In4Ga2Bi [Cmmm] by DFT (r2SCAN) → spectral extent of optical hyperbolicity 0.00 eV, average interband contribution to Im(ε) in the 800–2500 nm range 70